Relaxed structures from a DFT study of Ni substituting for Al at the Σ3 (112)[1-10] symmetric tilt grain boundary in L12 Al3Sc

They can include metastable forms and reference structures, such as a clean host or a free molecule. Learned potentials proposed many of the starting structures, and made any amorphous part.

A periodic cell (Al179NiSc60), relaxed in r2SCAN with the first 40 atoms held:
240
Lattice="11.5587 7.0782 0 -11.5587 7.0782 0 0 0 25.6101" pbc="T T T"
Sc 0 2.244 0.125
Sc 0 9.322 0.125
Al -7.167 4.613 0.354
Al -4.392 4.613 0.354
Al 4.392 4.613 0.354
Al 7.167 4.613 0.354
Al -1.486 4.699 0.416
Al 1.485 4.699 0.416
Al -1.486 11.777 0.416
Al 1.485 11.777 0.416
Sc -2.957 2.21 0.86
Sc 2.957 2.21 0.86
Al -5.78 9.195 0.866
Al 5.779 9.195 0.866
Sc -2.957 9.288 0.86
Sc 2.957 9.288 0.86
Al -10.169 7.025 1.826
Al -1.39 7.025 1.826
Al 1.39 7.025 1.826
Al 10.169 7.025 1.826
Al -7.186 6.944 1.862
Al -4.374 6.944 1.862
Al 4.373 6.943 1.862
Al 7.185 6.943 1.862
Al -5.78 4.835 23.697
Sc -2.883 4.805 23.654
Sc 2.883 4.805 23.654
Al 5.779 4.835 23.697
Sc -2.883 11.883 23.654
Sc 2.883 11.883 23.654
Al 0 4.733 23.753
Al 0 11.811 23.753
Al -9.997 7.127 24.718
Al -1.562 7.127 24.718
Al 1.562 7.127 24.718
Al 9.997 7.127 24.718
Al -7.208 7.172 24.718
Al -4.351 7.172 24.718
Al 4.351 7.172 24.718
Al 7.208 7.172 24.718
Al -2.899 4.564 2.748
Al 2.901 4.563 2.748
Al -2.899 11.644 2.748
Al 2.902 11.643 2.748
Sc -5.778 4.556 2.779
Sc 0.001 4.61 2.78
Sc 5.78 4.556 2.779
Sc 0.001 11.688 2.78
Al -1.423 2.214 3.42
Al 1.424 2.215 3.421
Al -1.423 9.289 3.416
Al 1.424 9.291 3.417
Al -7.226 9.272 3.48
Al -4.336 9.271 3.476
Al 4.338 9.27 3.475
Al 7.228 9.273 3.48
Al -5.778 6.948 4.359
Al 5.779 6.948 4.36
Sc -8.674 6.957 4.366
Sc -2.882 6.953 4.362
Al 0.001 6.968 4.359
Sc 2.884 6.952 4.362
Sc 8.677 6.958 4.366
Al 0.002 14.054 4.359
Al -7.223 4.597 5.233
Al -4.327 4.593 5.234
Al -1.444 4.604 5.233
Al 1.448 4.603 5.231
Al 4.332 4.593 5.236
Al 7.227 4.597 5.231
Al -1.441 11.69 5.229
Al 1.445 11.689 5.228
Al -2.872 2.239 6.009
Sc 0.001 2.245 5.995
Al 2.875 2.24 6.01
Sc -5.777 9.296 6.003
Al -2.879 9.313 5.991
Sc 0.001 9.317 5.982
Al 2.882 9.315 5.991
Sc 5.779 9.296 6.002
Al -7.223 6.929 6.864
Al -4.319 6.927 6.869
Al -1.437 6.939 6.886
Al 1.44 6.938 6.886
Al 4.322 6.926 6.869
Al 7.226 6.929 6.864
Al -10.116 6.962 6.887
Al 10.12 6.964 6.888
Al -5.777 4.566 7.758
Sc -2.881 4.577 7.797
Al 0.003 4.599 7.752
Sc 2.887 4.577 7.796
Al 5.781 4.565 7.76
Sc -2.889 11.666 7.767
Al 0.002 11.676 7.756
Sc 2.893 11.665 7.768
Al -7.223 9.269 8.465
Al -4.317 9.267 8.471
Al -1.428 9.292 8.481
Al 1.432 9.293 8.481
Al 4.32 9.267 8.47
Al 7.225 9.27 8.466
Al -1.368 2.252 8.589
Al 1.373 2.252 8.589
Sc -5.772 6.924 9.344
Sc 5.773 6.925 9.343
Al -8.655 6.931 9.377
Al -2.887 6.907 9.412
Sc 0.002 6.934 9.428
Al 2.89 6.905 9.413
Al 8.658 6.932 9.376
Sc 0.001 14.041 9.406
Al -1.5 11.773 10.385
Al 1.503 11.774 10.387
Al -1.392 4.526 10.454
Al 1.4 4.528 10.455
Al -7.194 4.642 10.486
Al -4.335 4.647 10.52
Al 4.339 4.645 10.522
Al 7.198 4.642 10.485
Sc -2.94 2.226 10.837
Sc 2.942 2.225 10.838
Sc -2.873 9.333 10.846
Sc 2.876 9.332 10.847
Ni 0.002 2.303 10.947
Al -5.761 9.304 10.886
Al 5.762 9.304 10.886
Al 0.001 9.404 10.946
Al -7.219 6.971 11.913
Al -4.354 6.98 11.922
Al -1.574 7 11.915
Al 1.575 7.001 11.915
Al 4.355 6.981 11.923
Al 7.218 6.969 11.912
Al -10.071 7.092 11.875
Al 10.069 7.089 11.875
Sc 0 11.913 12.931
Al -1.388 2.433 13.079
Al 1.391 2.434 13.08
Sc 0.001 4.915 13.062
Al -7.161 9.547 13.144
Al 7.163 9.547 13.143
Al -4.383 9.547 13.155
Al -1.482 9.458 13.214
Al 1.484 9.46 13.216
Al 4.384 9.549 13.155
Sc -2.961 4.87 13.659
Sc 2.96 4.87 13.66
Al -5.784 4.971 13.659
Al 5.783 4.971 13.656
Sc -2.951 11.958 13.652
Sc 2.948 11.959 13.653
Al -10.163 7.177 14.593
Al -1.395 7.152 14.639
Al 1.396 7.153 14.64
Al 10.162 7.178 14.591
Al -7.183 7.224 14.656
Al -4.376 7.222 14.666
Al 4.377 7.222 14.666
Al 7.184 7.223 14.657
Al -2.88 2.508 15.49
Sc -0.001 2.486 15.547
Al 2.879 2.507 15.491
Al -2.9 9.598 15.544
Al 2.899 9.598 15.546
Sc -5.784 9.609 15.571
Sc 0 9.56 15.582
Sc 5.784 9.609 15.571
Al -1.422 4.872 16.204
Al 1.422 4.873 16.204
Al -1.418 11.962 16.193
Al 1.418 11.963 16.193
Al -7.225 4.891 16.268
Al -4.33 4.884 16.271
Al 4.329 4.883 16.272
Al 7.224 4.891 16.266
Al -0.001 0.115 17.132
Sc -8.681 7.208 17.142
Sc 8.679 7.209 17.14
Al -5.783 7.206 17.151
Sc -2.888 7.204 17.162
Al -0.001 7.187 17.153
Sc 2.886 7.203 17.163
Al 5.783 7.205 17.151
Al -1.446 2.476 18.004
Al 1.444 2.474 18.005
Al -1.447 9.55 18.024
Al 1.445 9.549 18.025
Al -7.236 9.558 18.017
Al -4.337 9.558 18.026
Al 4.334 9.558 18.025
Al 7.233 9.558 18.018
Al -2.881 4.835 18.789
Sc 0 4.834 18.778
Al 2.88 4.836 18.788
Sc -5.778 4.852 18.797
Sc 5.777 4.851 18.797
Al -2.882 11.915 18.783
Sc 0 11.914 18.77
Al 2.881 11.917 18.783
Al -10.121 7.201 19.662
Al -7.234 7.214 19.656
Al -4.331 7.214 19.661
Al -1.44 7.201 19.672
Al 1.438 7.2 19.672
Al 4.329 7.212 19.661
Al 7.233 7.214 19.655
Al 10.12 7.202 19.661
Al -0.001 2.468 20.541
Al -5.783 9.572 20.548
Al 5.781 9.572 20.548
Sc -2.892 2.478 20.561
Sc 2.89 2.477 20.562
Al -0.001 9.549 20.551
Sc -2.896 9.556 20.566
Sc 2.894 9.555 20.566
Al -1.432 4.841 21.282
Al 1.431 4.842 21.281
Al -7.23 4.867 21.273
Al -4.33 4.865 21.273
Al 4.33 4.865 21.275
Al 7.23 4.867 21.27
Al -1.433 11.921 21.278
Al 1.431 11.922 21.278
Sc -5.78 7.212 22.137
Sc 5.78 7.212 22.137
Sc 0 0.103 22.205
Al -8.657 7.207 22.186
Al -2.904 7.207 22.188
Sc 0 7.18 22.21
Al 2.903 7.206 22.188
Al 8.656 7.207 22.184
Al -1.494 2.386 23.174
Al 1.492 2.385 23.175
Al -1.495 9.463 23.177
Al 1.492 9.463 23.177
Al -7.201 9.495 23.285
Al -4.361 9.497 23.286
Al 4.358 9.495 23.288
Al 7.198 9.497 23.283

A periodic cell (Al179NiSc60), relaxed in r2SCAN with the first 40 atoms held:
240
Lattice="11.5587 7.0782 0 -11.5587 7.0782 0 0 0 25.6101" pbc="T T T"
Sc 0 2.244 0.125
Sc 0 9.322 0.125
Al -7.167 4.613 0.354
Al -4.392 4.613 0.354
Al 4.392 4.613 0.354
Al 7.167 4.613 0.354
Al -1.486 4.699 0.416
Al 1.485 4.699 0.416
Al -1.486 11.777 0.416
Al 1.485 11.777 0.416
Sc -2.957 2.21 0.86
Sc 2.957 2.21 0.86
Al -5.78 9.195 0.866
Al 5.779 9.195 0.866
Sc -2.957 9.288 0.86
Sc 2.957 9.288 0.86
Al -10.169 7.025 1.826
Al -1.39 7.025 1.826
Al 1.39 7.025 1.826
Al 10.169 7.025 1.826
Al -7.186 6.944 1.862
Al -4.374 6.944 1.862
Al 4.373 6.943 1.862
Al 7.185 6.943 1.862
Al -5.78 4.835 23.697
Sc -2.883 4.805 23.654
Sc 2.883 4.805 23.654
Al 5.779 4.835 23.697
Sc -2.883 11.883 23.654
Sc 2.883 11.883 23.654
Al 0 4.733 23.753
Al 0 11.811 23.753
Al -9.997 7.127 24.718
Al -1.562 7.127 24.718
Al 1.562 7.127 24.718
Al 9.997 7.127 24.718
Al -7.208 7.172 24.718
Al -4.351 7.172 24.718
Al 4.351 7.172 24.718
Al 7.208 7.172 24.718
Al -2.9 4.568 2.748
Al 2.901 4.568 2.75
Al -2.899 11.645 2.748
Al 2.902 11.646 2.746
Sc -5.779 4.558 2.779
Sc 0 4.612 2.781
Sc 5.78 4.558 2.778
Sc 0.002 11.691 2.781
Al -1.423 2.216 3.415
Al 1.423 2.218 3.415
Al -1.42 9.292 3.414
Al 1.424 9.294 3.416
Al -7.224 9.274 3.475
Al -4.334 9.274 3.475
Al 4.334 9.274 3.476
Al 7.224 9.275 3.475
Sc -8.676 6.959 4.361
Al -5.78 6.953 4.358
Sc -2.882 6.958 4.363
Al 0.003 6.974 4.361
Sc 2.885 6.959 4.372
Al 5.78 6.953 4.358
Sc 8.676 6.96 4.361
Al 0 14.055 4.356
Al -7.226 4.603 5.233
Al -4.331 4.602 5.232
Al -1.442 4.616 5.231
Al 1.447 4.615 5.232
Al 4.334 4.601 5.237
Al 7.227 4.603 5.233
Al -1.442 11.693 5.228
Al 1.446 11.692 5.228
Al -2.882 2.247 5.992
Al 2.881 2.249 5.992
Sc 0 2.251 5.983
Sc -5.776 9.301 5.999
Al -2.877 9.322 5.991
Sc 0.003 9.325 5.985
Al 2.884 9.328 5.995
Sc 5.778 9.304 6.003
Al -7.234 6.944 6.868
Al -4.325 6.939 6.867
Al 4.328 6.94 6.881
Al 7.233 6.943 6.863
Al -10.121 6.959 6.878
Al -1.433 6.955 6.883
Al 1.442 6.952 6.892
Al 10.119 6.959 6.875
Al -5.783 4.579 7.756
Sc -2.898 4.595 7.78
Al 0.005 4.618 7.762
Sc 2.906 4.602 7.796
Al 5.786 4.57 7.759
Sc -2.892 11.676 7.774
Al 0 11.69 7.756
Sc 2.894 11.679 7.776
Al -1.436 2.238 8.485
Al 1.435 2.242 8.486
Al -7.232 9.277 8.46
Al -4.323 9.279 8.466
Al -1.426 9.308 8.483
Al 1.437 9.312 8.488
Al 4.329 9.29 8.475
Al 7.215 9.288 8.484
Sc -5.781 6.935 9.347
Sc 5.784 6.93 9.327
Al -2.9 6.942 9.393
Al 8.642 6.939 9.401
Al -8.66 6.955 9.394
Sc 0.022 6.981 9.44
Sc -0.013 14.061 9.414
Al 2.96 6.936 9.472
Al -1.492 4.694 10.389
Al 1.483 4.697 10.376
Al -1.494 11.769 10.384
Al 1.492 11.785 10.384
Al -7.193 4.648 10.514
Al -4.368 4.642 10.517
Al 7.205 4.666 10.509
Sc 2.894 2.305 10.845
Al 4.328 4.859 10.84
Sc -2.886 9.348 10.841
Sc -2.893 2.258 10.852
Al -0.001 2.348 10.95
Al 5.739 9.228 10.905
Al -5.786 9.353 10.871
Sc 2.866 9.366 10.854
Al -0.002 9.425 10.954
Al -10.007 7.044 11.911
Al -7.209 6.998 11.916
Al -4.364 6.99 11.918
Al -1.587 7.031 11.919
Al 7.039 6.994 11.94
Al 9.951 7.022 11.923
Ni 4.364 7.128 11.892
Al 1.82 6.979 11.968
Sc 0.013 4.854 12.928
Sc -0.005 11.92 12.934
Al 4.373 9.457 13.133
Al -7.162 9.567 13.143
Al -4.4 9.565 13.142
Al -1.485 2.387 13.216
Al 1.483 2.377 13.216
Al 1.456 9.443 13.217
Al -1.491 9.464 13.217
Al 7.169 9.567 13.155
Al 5.748 5.049 13.536
Al -5.777 4.955 13.648
Sc 2.964 11.93 13.636
Sc -2.954 4.878 13.668
Sc 2.936 4.853 13.688
Sc -2.966 11.962 13.663
Al 4.359 7.211 14.516
Al -10.17 7.13 14.621
Al -1.393 7.141 14.632
Al 1.378 7.131 14.64
Al 10.172 7.144 14.63
Al -7.183 7.22 14.654
Al -4.379 7.225 14.66
Al 7.194 7.236 14.669
Al -2.898 2.521 15.546
Al 2.903 2.512 15.547
Al -2.909 9.6 15.542
Al 2.901 9.585 15.529
Sc 0.006 2.474 15.579
Sc -0.008 9.545 15.584
Sc -5.781 9.622 15.562
Sc 5.776 9.605 15.57
Al -1.421 4.866 16.216
Al 1.426 4.862 16.224
Al -1.422 11.945 16.209
Al 1.424 11.939 16.196
Al -7.223 4.884 16.259
Al -4.338 4.888 16.27
Al 4.343 4.903 16.25
Al 7.223 4.894 16.268
Al 0.001 0.102 17.149
Al -5.781 7.206 17.148
Sc 2.89 7.198 17.139
Al 5.776 7.203 17.129
Sc -8.674 7.196 17.153
Sc -2.886 7.202 17.157
Al 0.001 7.179 17.157
Sc 8.676 7.202 17.157
Al -1.445 2.466 18.023
Al 1.446 2.464 18.025
Al -1.447 9.544 18.025
Al 1.447 9.538 18.021
Al -7.226 9.556 18.023
Al -4.336 9.556 18.025
Al 4.331 9.551 18.017
Al 7.223 9.553 18.026
Sc -5.781 4.849 18.796
Al -2.883 4.832 18.788
Sc -0.001 4.827 18.783
Al 2.883 4.834 18.784
Sc 5.778 4.852 18.793
Al -2.883 11.91 18.787
Sc 0.003 11.904 18.774
Al 2.882 11.909 18.783
Al -10.119 7.194 19.669
Al -7.232 7.21 19.658
Al -4.328 7.211 19.659
Al -1.441 7.197 19.671
Al 1.441 7.195 19.667
Al 4.326 7.21 19.654
Al 7.228 7.211 19.655
Al 10.12 7.196 19.67
Al 0 9.543 20.549
Al -5.78 9.573 20.55
Sc -2.895 2.475 20.566
Al 0 2.465 20.552
Sc 2.893 2.474 20.567
Sc -2.894 9.553 20.566
Sc 2.894 9.552 20.563
Al 5.778 9.571 20.55
Al -1.433 4.838 21.283
Al 1.433 4.84 21.28
Al -7.229 4.863 21.274
Al -4.329 4.865 21.273
Al 4.329 4.864 21.272
Al 7.229 4.865 21.271
Al -1.432 11.917 21.28
Al 1.432 11.917 21.28
Sc -5.779 7.212 22.138
Sc 5.779 7.211 22.137
Sc 0 0.1 22.209
Al -8.656 7.205 22.188
Al -2.903 7.206 22.187
Sc 0 7.178 22.208
Al 2.902 7.205 22.185
Al 8.655 7.205 22.186
Al -1.494 2.384 23.176
Al 1.493 2.384 23.177
Al -1.494 9.462 23.177
Al 1.493 9.462 23.175
Al -7.201 9.495 23.287
Al -4.36 9.496 23.286
Al 4.358 9.495 23.286
Al 7.198 9.496 23.285

A periodic cell (Al179NiSc60), relaxed in r2SCAN with the first 40 atoms held:
240
Lattice="11.5587 7.0782 0 -11.5587 7.0782 0 0 0 25.6101" pbc="T T T"
Sc 0 2.244 0.125
Sc 0 9.322 0.125
Al -7.167 4.613 0.354
Al -4.392 4.613 0.354
Al 4.392 4.613 0.354
Al 7.167 4.613 0.354
Al -1.486 4.699 0.416
Al 1.485 4.699 0.416
Al -1.486 11.777 0.416
Al 1.485 11.777 0.416
Sc -2.957 2.21 0.86
Sc 2.957 2.21 0.86
Al -5.78 9.195 0.866
Al 5.779 9.195 0.866
Sc -2.957 9.288 0.86
Sc 2.957 9.288 0.86
Al -10.169 7.025 1.826
Al -1.39 7.025 1.826
Al 1.39 7.025 1.826
Al 10.169 7.025 1.826
Al -7.186 6.944 1.862
Al -4.374 6.944 1.862
Al 4.373 6.943 1.862
Al 7.185 6.943 1.862
Al -5.78 4.835 23.697
Sc -2.883 4.805 23.654
Sc 2.883 4.805 23.654
Al 5.779 4.835 23.697
Sc -2.883 11.883 23.654
Sc 2.883 11.883 23.654
Al 0 4.733 23.753
Al 0 11.811 23.753
Al -9.997 7.127 24.718
Al -1.562 7.127 24.718
Al 1.562 7.127 24.718
Al 9.997 7.127 24.718
Al -7.208 7.172 24.718
Al -4.351 7.172 24.718
Al 4.351 7.172 24.718
Al 7.208 7.172 24.718
Al -2.9 4.569 2.748
Al 2.901 4.568 2.746
Al -2.9 11.646 2.747
Al 2.901 11.648 2.748
Sc -5.779 4.561 2.781
Sc 0.001 4.613 2.78
Sc 5.779 4.559 2.78
Sc 0.001 11.691 2.781
Al -1.423 2.216 3.414
Al 1.424 2.217 3.415
Al -1.424 9.294 3.414
Al 1.422 9.296 3.414
Al -7.223 9.274 3.476
Al -4.336 9.275 3.477
Al 4.335 9.276 3.474
Al 7.224 9.277 3.475
Sc -8.673 6.96 4.365
Al -5.78 6.955 4.363
Sc -2.885 6.961 4.365
Al 0 6.977 4.354
Sc 2.884 6.96 4.359
Al 5.779 6.957 4.357
Sc 8.676 6.961 4.361
Al 0.002 14.055 4.356
Al -7.224 4.606 5.237
Al -4.333 4.606 5.235
Al -1.444 4.614 5.227
Al 1.445 4.614 5.225
Al 4.334 4.603 5.232
Al 7.227 4.603 5.231
Al -1.444 11.693 5.228
Al 1.446 11.693 5.229
Al -2.88 2.246 5.991
Sc 0.002 2.249 5.984
Al 2.883 2.246 5.998
Sc -5.781 9.306 6.009
Al -2.884 9.324 5.997
Sc -0.001 9.327 5.981
Al 2.882 9.326 5.992
Sc 5.78 9.309 6.004
Al -7.229 6.945 6.879
Al -4.33 6.946 6.877
Al 4.328 6.946 6.862
Al 7.233 6.945 6.863
Al -10.115 6.958 6.881
Al -1.439 6.957 6.875
Al 1.44 6.957 6.872
Al 10.121 6.959 6.874
Al -5.779 4.585 7.767
Sc -2.892 4.6 7.773
Al 0.001 4.607 7.753
Sc 2.894 4.599 7.765
Al 5.778 4.581 7.759
Sc -2.895 11.677 7.773
Al 0.001 11.687 7.753
Sc 2.896 11.68 7.781
Al -1.429 2.235 8.484
Al 1.438 2.236 8.495
Al -7.229 9.289 8.496
Al -4.34 9.289 8.488
Al -1.435 9.311 8.484
Al 1.432 9.314 8.484
Al 4.329 9.288 8.474
Al 7.23 9.289 8.476
Sc 5.782 6.941 9.338
Al -8.652 6.94 9.421
Sc -5.785 6.943 9.373
Al -2.906 6.945 9.396
Al 2.906 6.94 9.387
Al 8.657 6.944 9.39
Sc 0.002 6.97 9.409
Sc 0 14.051 9.409
Al -1.495 4.687 10.381
Al 1.498 4.682 10.379
Al -1.493 11.766 10.382
Al 1.493 11.764 10.386
Al 4.361 4.649 10.47
Al -7.207 4.667 10.542
Al -4.36 4.656 10.511
Al 7.196 4.656 10.497
Sc -2.888 2.267 10.85
Sc 2.889 2.262 10.882
Al -5.803 9.319 10.94
Sc -2.888 9.347 10.854
Sc 2.884 9.338 10.851
Al 5.777 9.308 10.892
Al -0.003 9.413 10.95
Al -0.004 2.338 10.951
Al -10.016 7.027 11.915
Al -4.337 6.989 11.918
Al -1.555 7.025 11.913
Al 1.568 7.016 11.915
Al 4.361 6.963 11.918
Al 7.208 6.983 11.921
Al 10.003 7.028 11.917
Al -7.195 6.946 12.068
Sc 0.003 4.83 12.937
Sc 0.002 11.905 12.937
Al -1.49 2.382 13.224
Al 1.459 2.373 13.228
Al 1.484 9.433 13.22
Al -1.488 9.455 13.219
Al -4.388 9.558 13.172
Al 4.398 9.556 13.153
Al 7.153 9.569 13.153
Al -7.193 9.3 13.277
Sc 2.985 4.814 13.646
Sc 2.931 11.93 13.639
Sc -2.981 4.893 13.67
Al 5.793 4.95 13.673
Al -5.838 5.044 13.73
Sc -2.947 11.952 13.671
Al -10.018 7.15 14.632
Al -1.391 7.135 14.627
Al 1.387 7.107 14.623
Al 10.22 7.131 14.627
Al -4.569 7.231 14.642
Ni -7.167 7.128 14.719
Al 4.374 7.215 14.655
Al 7.195 7.227 14.664
Al 2.938 2.418 15.538
Al -2.907 2.52 15.546
Al -2.906 9.59 15.542
Al 2.903 9.603 15.548
Sc 0.002 2.458 15.587
Sc 0.001 9.541 15.578
Sc -5.763 9.646 15.599
Sc 5.775 9.615 15.578
Al 1.435 4.841 16.195
Al -1.425 4.864 16.201
Al -7.218 4.966 16.2
Al -1.421 11.935 16.216
Al 1.42 11.948 16.201
Al -4.34 4.884 16.275
Al 4.332 4.879 16.273
Al 7.234 4.898 16.28
Al 0.013 0.092 17.147
Al -5.836 7.198 17.067
Sc -2.908 7.197 17.131
Al -0.004 7.167 17.14
Sc -8.676 7.192 17.182
Sc 2.884 7.194 17.151
Al 5.783 7.202 17.15
Sc 8.686 7.202 17.153
Al -1.445 2.463 18.024
Al 1.451 2.456 18.025
Al -4.337 9.548 18.03
Al -1.451 9.535 18.019
Al 1.439 9.533 18.022
Al -7.228 9.553 18.032
Al 4.334 9.553 18.024
Al 7.224 9.554 18.028
Sc -5.782 4.848 18.794
Al -2.883 4.833 18.784
Sc 0.004 4.819 18.771
Al 2.885 4.832 18.791
Sc 5.781 4.847 18.801
Al -2.88 11.909 18.789
Sc 0.003 11.898 18.779
Al 2.884 11.902 18.776
Al -4.331 7.206 19.646
Al -10.118 7.19 19.676
Al -7.227 7.209 19.655
Al -1.444 7.19 19.661
Al 1.437 7.19 19.666
Al 4.328 7.209 19.657
Al 7.235 7.209 19.66
Al 10.121 7.192 19.67
Al -0.003 9.538 20.547
Sc -2.893 2.473 20.567
Al 0 2.464 20.552
Sc 2.894 2.473 20.569
Sc -2.896 9.549 20.563
Al -5.78 9.572 20.555
Sc 2.891 9.551 20.56
Al 5.78 9.571 20.553
Al -1.433 4.838 21.278
Al 1.431 4.838 21.28
Al -7.228 4.861 21.272
Al -4.328 4.863 21.27
Al 4.331 4.864 21.277
Al 7.231 4.863 21.273
Al -1.432 11.913 21.282
Al 1.431 11.913 21.281
Sc -5.778 7.209 22.132
Sc 5.781 7.21 22.139
Sc 0 0.098 22.21
Al -8.655 7.204 22.189
Al -2.903 7.202 22.181
Sc 0 7.176 22.207
Al 2.902 7.205 22.186
Al 8.657 7.204 22.186
Al -1.493 2.383 23.176
Al 1.492 2.384 23.177
Al -1.496 9.461 23.174
Al 1.492 9.462 23.174
Al -7.199 9.494 23.286
Al -4.36 9.495 23.281
Al 4.357 9.494 23.284
Al 7.199 9.496 23.284
